Computed values

When a surface Hf atom (bonded to 6 O, and to F of the adsorbate; 3.3 Å below the adsorbate-free surface's top heavy atom; one of 2 alike) beside reacted F2 (split into 2 × F (on Hf)) on a-HfO2 (6.7 OH/nm²) (coverage 0.84 per nm²) is calculated with r²SCAN ΔSCF on r²SCAN+rVV10 geometries (remark: its lab check passed, but had no case like this; one small patch, and a learned potential made the glass; its calibration, in a metal, may not carry over; other products may be lower; less sure for a transition metal in a compound), the EB(Hf 4f7/2) (adsorbate-free surface E_vac = 0, calibrated to one experimental line) is 20.85 eV.
When CH3C(CH2)NH2 adsorbed on the Al/Ni termination of NiAl(110) is calculated with RPBE//rev-vdW-DF2 (remark: the same calculation in rev-vdW-DF2 missed its lab check), the E_ads (negative if bound) is -0.14 eV and the formation energy E_f with respect to gaseous CH4, NH3 and H2 is 3.50 eV.
When CsCl-type CaTl (Pm-3m) (r2SCAN structure) is calculated with DFT-HSE06, the specific Sharvin conductance, (001) plane is 0.548 ×10¹⁵ S/m², the specific Sharvin conductance, (110) plane is 0.665 ×10¹⁵ S/m² and the specific Sharvin conductance, (111) plane is 0.736 ×10¹⁵ S/m².
When a defect pair of gallium on a lattice site and a carbon interstitial in silicon (charge 0, spin 1/2, about C2v symmetry, nucleus: Si with 4 Si at 2.36 to 2.37 Å, 4.95 Å from the atom with the most spin, mean of 4 alike) is calculated with DFT-HSE06 (remark: the isotropic part lacks core polarization), the ²⁹Si Fermi contact term is -4.85 MHz and the silicon-29 dipolar hyperfine coupling constant (A∥ − A_iso)/2 is -0.21 MHz.
We ran DD-PBE0 on HSE06 geometries on a defect pair of carbon at the nitrogen position and an oxygen interstitial in beta-silicon nitride (charge 0, spin 1/2, on the N site with 3 Si at a mean 1.74 Å, about Cs symmetry, nucleus: Si with 3 N at 1.72 to 1.73 Å and 1 C at 1.89 Å, 2.54 Å from the atom with the most spin, mean of 2 alike) and found that its N↑ − N↓ in the atom's Voronoi cell is 0.052 electrons.
We ran RPBE//rev-vdW-DF2 on CCH2CH2CCCHCHC adsorbed on the Ru(0001) surface (remark: the same calculation in rev-vdW-DF2 missed its lab check) and found that its formation energy ΔEf with respect to gaseous CH4 and H2 is 9.48 eV.
We ran DFT-r2SCAN on monoclinic zirconia and found that its shortest Zr–O interatomic distance is 2.06 Å, its Zr–O stretching force constant for the nearest O atom is 6.4 eV/Å², its 2nd shortest Zr-O interatomic distance around Zr is 2.07 Å, its Zr–O stretching force constant for the 2nd nearest O atom is 5.7 eV/Å², its Zr–O distance (3rd nearest O atom) is 2.15 Å and its spring constant for stretching between zirconium and the 3rd closest oxygen atom is 3.5 eV/Å².
We ran DFT-PBEsol on Mo self-diffusion along the Σ5 (210)[001] symmetric tilt grain boundary in bcc Mo (remark: the same calculation in r2SCAN missed its lab check; may depend on the cell's width) and found that its Em(V_Mo) along [001] is 0.30 eV, its Em(V_Mo) along [1-20] is 1.66 eV, its migration energy of the Mo self-interstitial atom (SIA) in the [001] direction is 0.36 eV and its migration energy of the Mo self-interstitial atom (SIA) in the [1-20] direction is 1.25 eV.
When the reaction NH3* + Cl* → NH2* + HCl* on Si-terminated NiSi2(111) is calculated with r²SCAN+rVV10//rev-vdW-DF2 (remark: the same calculation in rev-vdW-DF2 missed its lab check; a lower minimum lies just before the saddle; the top lies below the separated reactants or products), the E_act vs. separately adsorbed reactants is 1.21 eV.
We ran DFT-r2SCAN on an O atom (bonded to 2 In and 1 Zn; 3.17 Å from the defect) at interstitial H (charge +1; as a hydroxyl; nearest metals Zn at 2.5 Å, Zn at 2.5 Å, In at 2.7 Å, Ga at 3.0 Å and Ga at 3.0 Å) in amorphous InGaZnO4 (cooled at 270 K/ps) (remark: such values missed their lab check; a learned potential made the glass) and found that its nuclear quadrupole coupling constant C_Q of ¹⁷O is 5.30 MHz and its asymmetry parameter of the nuclear quadrupole interaction is 0.65.
We ran r²SCAN+rVV10//rev-vdW-DF2 on solid Ti(C13H28N3)(C5H5)2 (C13H28N3 has SMILES CC(C)N=C([N-]C(C)C)N(C(C)C)C(C)C) (molecular crystal, space group P21/c, 4 formula units per primitive cell) (remark: the same calculation in rev-vdW-DF2 missed its lab check on differences between like compounds) and found that its magnitude of the static lattice energy (vibrations neglected) is 148.6 kJ mol⁻¹ and its sublimation enthalpy at 298 K from the static energy with a −2RT correction is 143.7 kJ mol⁻¹.
We ran DFT-r2SCAN on wurtzite Al0.83Sc0.17N alloyed with Gd at 12.5% of the cation sites (stress-free, one quasi-random Al34Sc8Gd6N48 cell) (remark: the same calculation in r2SCAN+rVV10 missed its lab check) and found that its thickness-mode electromechanical coupling coefficient kt² is 13.7 %.